DFT results

When HfCl4 adsorbate on the clean (111) surface of platinum (coverage 0.94 per nm², intact) is calculated with rev-vdW-DF2, the d_min(Hf_ads-Pt_surf) is 2.55 angstrom.